First-principles data

Hf4SbAs2P [P-6m2, no. 187], substitutional Ga on the Sb site, 1 of 4 replaced
functional: HSE06
remark: doubtful
substitution energy E_sub: 1.0 eV

(110)-oriented MoSnO4 surface [I41md, no. 109], film 4.7 angstroms in thickness
functional: N12
remark: not the ground state; doubtful: it includes the strain energy of another functional's geometry
γ_surf: 0.1 J m-2

NaMn3O6 [C2/m], (010) surface, 4.2 Å film
functional: r²SCAN
⟨dNN⟩: 1.886 Å
separation of the film's two opposite outermost atomic planes: 2.710 Å
shortest interatomic distance d_min: 1.791 Å

Pt4La [I4/mmm, no. 139]
functional: HSE06
calculated VBM–CBM gap: 0.0 eV

(010)-oriented monoclinic gadolinium orthoniobate surface, film 11.0 angstroms in thickness
functional: r²SCAN
VBM depth below vacuum: 7.3 eV

(001)-oriented CrB-type strontium monogermanide surface, film 14.5 angstroms in thickness
functional: LDA
DOS near EF (about ±0.2 eV): 0.267 states/eV per atom

Ga2Pt4CdMg [Cmmm, no. 65]
functional: PBEsol
remark: doubtful: the cell and its end members may not have kept one structure
energy of mixing ΔE_mix (reference states: MgPt2Ga and CdPt2Ga, both in space group I4/mmm): 3.770 meV/atom

Au3Cu5Sn8 [P3m1], neutral Au vacancy (site 1 of 3), 48-atom cell
functional: r2SCAN+D3(BJ)-ATM
DOS near EF (about ±0.4 eV): 0.337 states/eV per atom

GaMg2 [R32, no. 155], neutral B at an interstitial site, 24-atom simulation cell, Ga-rich chemical potentials
functional: r²SCAN
remark: doubtful
E_form: 1.1 eV

VZnO3 [Cmcm, no. 63]
functional: LDA
remark: doubtful
reciprocal of the direction-averaged inverse hole effective mass: 7.595 mₑ

V2SnO6 [P-31m], neutral Li interstitial, 27-atom cell, from the pure elements
functional: vdW-DF2
E_form: -1.5 eV

CuCsSe [Cmcm, no. 63]
functional: LDA
effective mass of electrons: 0.39 mₑ

Pd7CuP2 [Fmmm], Au substituting for Pd (12-fold site), 1 in 21
functional: rev-vdW-DF2
remark: doubtful: it includes the strain energy of another functional's geometry
substitution energy E_sub: 0.0 eV

(11-20)-oriented AuSrP surface [P63/mmc, no. 194], film 6.5 angstroms in thickness
functional: HSE06
VBM depth below vacuum: 4.2 eV

(100)-oriented Y4SiAs2Se surface [I-4m2, no. 119], film 14.3 angstroms in thickness
functional: PBEsol
γ_surf: 0.8 J m-2

AlGa2Ni4Y [R-3m, no. 166]
functional: PBEsol
single-crystal elastic constant C33: 154.9 GPa
single-crystal elastic constant C44: 55.31 GPa
ν (Hill average): 0.313
speed of sound (longitudinal, polycrystalline): 5.292 km s⁻¹
polycrystalline transverse sound velocity: 2.761 km s⁻¹
Debye temperature from elastic wave velocities: 381.8 K

WMn2Ga [Fm-3m], (110) surface, 4.1 Å film
functional: PBEsol+DMFT
largest persistent d-electron local moment in the paramagnet: 1.559 μB
largest unscreened (instantaneous) d-shell local moment: 2.472 μB
quasiparticle mass enhancement factor m*/mb: 3.077

BiSbSeTe2 [R-3m], sheet, 3 layers
functional: MS0
effective mass of electrons: 0.09 mₑ

SnSi3As4S4 [P1]
functional: HSE06+D3
remark: doubtful: the cell and its end members may not have kept one structure
energy of mixing ΔE_mix (reference states: SiAsS and SnAsS, both in space group P-1): 9.519 meV/atom

InAuHf [Cmcm, no. 63], substitutional Cu on the Au site, 1 of 10 replaced
functional: r²SCAN
DOS near EF (about ±0.4 eV): 0.350 states/eV per atom

Cr2Mn [P-3m1], (10-11) surface, 9.9 Å film
functional: MEAM (force field)
γ_surf: 2.3 J m-2

TiWZrHfTe8 [C2, no. 5]
functional: r2SCAN+rVV10
ΔEf: -0.6 eV per atom

RuMgBa2O6 [Fm-3m, no. 225], substitutional Sn on the Mg site, 1 of 4 replaced
functional: HSE06
remark: not the ground state
total magnetic moment per cell: 10 μB
maximum site-projected spin moment: 1.748 μB

(001)-oriented TiWO4 surface [P21, no. 4], film 10.1 angstroms in thickness
functional: HISS+SOC
VBM depth below vacuum: 6.4 eV